With DFT-r2SCAN, we obtain for YSc$_{5}$Ag$_{4}$ (P4/mmm, tetragonal) a mean Y Bader volume of 25.2 Å3, a mean Sc Bader volume of 14.9 Å3 and a mean Ag Bader volume of 28.6 Å3.
With DFT-r2SCAN, we obtain for CsRh$_{2}$O$_{4}$ (Pmmn, orthorhombic) a mean Cs Bader volume of 35.9 Å3, a mean Rh Bader volume of 11.9 Å3 and a mean O Bader volume of 12.7 Å3.
With DFT-r2SCAN, we obtain for Ba$_{2}$SrZn (P4mm, tetragonal) a d$_{NN}$(Sr–Zn) of 3.39 Å, a d$_{NN}$(Ba–Zn) of 3.53 Å and a NN Ba–Ba separation of 4.11 Å.
Calculations on 1T-platinum ditelluride with r2SCAN+rVV10 yield an imaginary part of the interband dielectric function at 0.5 eV of 23, an imaginary part of the interband dielectric function at 0.75 eV of 40, an imaginary part of the interband dielectric function at 1 eV of 42, an imaginary part of the interband dielectric function at 1.25 eV of 35, an imaginary part of the interband dielectric function at 1.5 eV of 33 and an imaginary part of the interband dielectric function at 2 eV of 29.
With DFT-r2SCAN, we obtain for ZrTa3V8 (P3m1) a NN V–V separation of 2.49 Å, a d$_{NN}$(Ta–V) of 2.86 Å and a d$_{NN}$(Zr–V) of 2.97 Å.
With DFT-r2SCAN, we obtain for LuCrPoO6 (P-31c) a formation energy from the elements of -2.10 eV per atom.
With DFT-r2SCAN, we obtain for Fe$_{4}$Co (Fmmm, orthorhombic) a Re(ε) at 633 nm of -2.8 and an imaginary part of the relative permittivity at 633 nm of 19.
With DFT-r2SCAN, we obtain for Ba$_{3}$Ag$_{2}$Sn$_{7}$ (Cmmm, orthorhombic) an imaginary part of the interband dielectric function at 3 eV of 12 and an imaginary part of the interband dielectric function at 5 eV of 4.7.
With r2SCAN+U, we obtain for CdMn2(P2O7)2 (P-1) a number of electrons in occupied 4d states per Cd atom of 10, a centre of gravity of the occupied Cd 4d states with respect to the top of the valence band of -6.63 eV, a number of electrons in occupied 3d states per Mn atom of 4.8, a centre of gravity of the occupied Mn 3d states with respect to the top of the valence band of -3.49 eV, a number of electrons in occupied 3p states per P atom of 1.1 and a centre of gravity of the occupied P 3p states with respect to the top of the valence band of -5.88 eV.
Calculations on Ca$_{5}$Pd$_{2}$ (C2/c, monoclinic) with DFT-r2SCAN yield a rigidity modulus of 15.0 GPa, a Young's modulus (Y) of 38.9 GPa, a Poisson's ratio ν of 0.30, a density ρ of 3.26 g/cm3, an inverse volume compressibility of 31.6 GPa and an A^U of 0.40.
With DFT-r2SCAN, we obtain for Cs3Ag(PO4)2 (C2/m) a magnetization M of 0.00 μB per atom.
With DFT-HSE06, we obtain for Cs$_{3}$DyEr$_{2}$Se$_{6}$ (C2/m, monoclinic) (remark: 4f levels left out) a calculated minimum direct energy gap of 3.06 eV.
With r2SCAN+rVV10 shifted to the HSE06 gap, we obtain for Rb$_{2}$TcCl$_{5}$F (I4mm, tetragonal) a direct absorption onset at α = 1 μm⁻¹ of 3.62 eV, a calculated absorption threshold measured from the band-gap energy of 0.30 eV, a direct absorption onset at α = 10 μm⁻¹ of 3.65 eV, an absorption coefficient at 589 nm from direct transitions of 0.00 per μm and a η$_{max}$ of an ideal 0.5 μm thick solar cell (direct transitions only) of 0.8 %.
Calculations on Ti$_{3}$Ni$_{7}$As$_{4}$ (C2/m, monoclinic) with DFT-r2SCAN yield an avg. Bader charge (Ti) of 1.48 e, an avg. Bader charge (Ni) of -0.19 e and an avg. Bader charge (As) of -0.78 e.
Calculations on Zr$_{2}$TaAlB$_{8}$ (P6/mmm, hexagonal) with DFT-r2SCAN yield a rigidity modulus of 174 GPa, a Young's modulus (Y) of 420 GPa, a Poisson's ratio ν of 0.21, a density ρ of 6.92 g/cm3, an inverse volume compressibility of 238 GPa and an A^U of 0.68.
With DFT-r2SCAN, we obtain for Y3RhPt2GaSn2 (Amm2) a formation energy from the elements of -1.12 eV per atom.